First-principles data

Task: estimate the HSE06 on r2SCAN geometries result for an In atom (bonded to 6 O at 2.10 to 2.42 Å) in amorphous oxide of In and Zn in the atomic ratio 5:1 (melt-quench model no. 5, without defects) (remark: such values missed their lab check, which had only other elements; a learned potential made the glass; the sign means little, as η is near 1).
Answer: quadrupole coupling C_Q of ¹¹⁵In 186 MHz

Q: What does HSE06 on r2SCAN geometries give for an In atom (with a share of the trapped electrons; neighbours O at 2.22, 2.23, 2.27, 2.43 and 2.58 Å; nearest metal Ga at 2.88 Å; 1.66 Å from the defect) at an O vacancy (charge 0; the missing O was bonded to 1 In and 2 Ga; nearest metals In at 1.7 Å, Ga at 1.8 Å, Ga at 2.6 Å, Ga at 3.1 Å and In at 3.8 Å) in amorphous indium gallium zinc oxide with an atomic ratio of In:Ga:Zn = 3:2:1 (remark: such values missed their lab check, which had only other elements; a learned potential made the glass)?
A: The quadrupole coupling C_Q of ¹¹⁵In is 105 MHz and the field-gradient asymmetry η is 0.69.

Task: estimate the HSE06 on r2SCAN geometries result for an In atom (bonded to 4 O at 2.05 to 2.08 Å) in amorphous oxide of In and Ga in the atomic ratio 2:1 (melt-quench model no. 6, without defects) (remark: such values missed their lab check, which had only other elements; a learned potential made the glass).
Answer: quadrupole coupling C_Q of ¹¹⁵In 165 MHz

Q: What does r2SCAN give for an In atom (bonded to 6 O at 2.15 to 2.21 Å) in amorphous oxide of In and Ga in the atomic ratio 3:1 (melt-quench model no. 8, without defects) (remark: such values missed their lab check, which had only other elements; a learned potential made the glass; the sign means little, as η is near 1)?
A: The quadrupole coupling C_Q of ¹¹⁵In is -104 MHz and the field-gradient asymmetry η is 0.99.